Calculated properties

rVV10 predicts that Pt3TeSSe4 (#156) (under biaxial strain of +2% in the (0001) plane) has a lowest Γ-point phonon frequency excluding acoustic modes (imaginary reported as negative) of 30.42 1/cm.
PBEsol gives TiSi3C4 (#38) a K0 of 203 GPa.
r2SCAN+D4 gives wurtzite-derived Mg2PN3 (under biaxial strain of +2% in the (100) plane) (remark: without LO-TO splitting) a highest-frequency Γ mode without LO–TO splitting of 997 1/cm.
HISS+SOC predicts that Zr2CO (R-3m) (+1% uniaxial strain along [0001], other dimensions held) has a computed VBM–CBM gap of 0.00 eV.